Simulation summary

With ωB97M-V//r²SCAN+rVV10 with a CCSD(T) cluster correction, we obtain for the etch step (*Si)3SiH + HBr(g) → (*Si)2SiHBr + *SiH (HBr breaking the Si-Si back bond) on Si(111), with one H on each top Si atom (1.15 nm² cell) (remark: r2SCAN+rVV10 missed its lab check on barriers) a forward activation barrier starting from the adsorbed reactant of 1.83 eV, an energy of the TS referenced to the separated reactants of 1.69 eV, a reverse barrier of 1.69 eV and a largest cumulative energy rise between any state and a later one on the reaction pathway of 1.83 eV.

Calculations on Cl_O in a-InGaZnO$_{4}$ (n-type limit (E$_{F}$ at the CBM), chemical potentials set by ½Cl$_{2}$ and ½O$_{2}$, original first shell of the O site: Ga at 1.92 Å, Zn at 1.94, 1.99 and 2.06 Å) with HSE06 (relaxed in HSE06) (remark: a learned potential made the glass; not checked against measurements; one site in one model) yield a formation energy of the defect in the +1 charge state of 1.70 eV and a formation energy of the defect in the -1 charge state of 4.01 eV.

With RPBE on rescaled rev-vdW-DF2 geometries, we obtain for Sn in place of one Mo atom 2.1 Å below the Mo(110) surface (remark: the same calculation in rev-vdW-DF2 missed its lab check on pure metals) a substitution energy referenced to solid α-Sn and solid Mo of 1.00 eV and an energy of segregation from the corresponding site 4.4 Å deep to this site (negative if favorable) of 0.24 eV.

Calculations on the reaction O-H* + MoCl5 → O-MoCl4* + HCl at a full inhibitor layer of pivalic acid (bound by tBuCOOH + OH* → C5H9O2* + H2O; 2.8 per nm²), less one molecule per cell, on amorphous SiO2 with 4.1 OH per nm² (1.45 nm² cell, gas at 10 Pa) with transition-state theory on optB88-vdW//r²SCAN+rVV10 (remark: not checked against measurements; one patch of a glass that a learned potential made; the slab has a lower form; with estimated vibrations) yield a log10 of the net rate per site in s⁻¹ at 250 °C, ignoring competing reactions of 1.0, a log10 of the net rate per site in s⁻¹ at 400 °C, ignoring competing reactions of 0.6 and a log10 of the net rate per site in s⁻¹ at 550 °C, ignoring competing reactions of 0.5.